Computed values

With GGA-PBEsol, we obtain for the (100) surface of TiSi [Cmmm] (9.0 Å film) a D(E) averaged from about 0.2 eV below to about 0.2 eV above EF of 0.792 states/eV per atom. With GGA-PBEsol, we obtain for a neutral Ga-on-Rh antisite (6-fold site) in Rh5GaS8 [F222] (28-atom cell) a D(E) averaged from about 0.4 eV below to about 0.4 eV above EF of 0.444 states/eV per atom.